Calculated properties

## amorphous Si₃N₄ with F and NH surface densities of 4.3 and 4.3 nm⁻², respectively, etch step F2(g) → F (on a further H) + F (on a further N), with the surface's N-H parted, which frees HF (the first reaction of F2 near the Si-N back bond of (*N)3SiF), at a site with one N that starts bonded to Si at 1.74, Si at 1.77 and Si at 1.79 Å, 1.16 nm² cell
HSE06-D3(BJ)//r2SCAN+rVV10 results
remark: not checked against measurements; one patch of a glass that a learned potential made; one site of one small amorphous model; the surface is metastable, as it has a lower form
adsorption energy before reaction (negative if bound): 0.11 eV

## amorphous In-Ga-Zn oxide (In:Ga:Zn = 2:1:1), In atom (bonded to 5 O; 3.99 Å from the defect) at interstitial H (charge +1; as a hydroxyl; nearest metals Zn at 2.5 Å, In at 2.6 Å, In at 2.7 Å, In at 2.9 Å and In at 3.2 Å)
LAK on r2SCAN geometries results
remark: such values missed their lab check, which had only other elements; a learned potential made the glass
quadrupole coupling C_Q of ¹¹⁵In: -193 MHz